DFT results

r2SCAN+rVV10 run on TaSe (No. 166) finished: shear modulus = 28 GPa, Young's modulus = 72 GPa
r2SCAN+rVV10 run on C6O2N4F6 (No. 14) finished: shear modulus = 7 GPa, Young's modulus = 17 GPa
r2SCAN run on strontium orthosilicate (No. 62) finished: shear modulus = 39 GPa, Young's modulus = 102 GPa
r2SCAN+rVV10 run on GeMo4S8 (No. 216) finished: shear modulus = 60 GPa, Young's modulus = 149 GPa
r2SCAN+U+rVV10 run on Cs4Cu3F10 (C2/m) finished: shear modulus = 13 GPa, Young's modulus = 34 GPa
r2SCAN run on Y3Co2Ge4 (No. 12) finished: shear modulus = 60 GPa, Young's modulus = 149 GPa
r2SCAN run on Lu3BC3 (Cmcm) finished: shear modulus = 60 GPa, Young's modulus = 157 GPa
r2SCAN run on PbIn2O5 (Cmcm) finished: shear modulus = 44 GPa, Young's modulus = 119 GPa